Calculated properties

amorphous 1:2:1 indium-gallium-zinc oxide, Zn atom (with a share of the trapped electrons; neighbours O at 1.97, 2.02 and 2.22 Å; nearest metal Ga at 2.44 Å; 2.02 Å from the defect) at an O vacancy with one H 2.4 Å away (charge -1; as H on metal; the missing O was bonded to 3 Ga; the metals nearest to the vacant site are Ga at 1.4 Å, Zn at 2.0 Å, Ga at 2.3 Å, Zn at 3.0 Å and Ga at 3.2 Å); r²SCAN (remark: a learned potential made the glass; metals trap two of the electrons, and in HSE06 such forms are almost never as stable as charge +1); gain ΔN_s in sphere-integrated s-state occupation, referenced to the same atom in the defect-free system: 0.10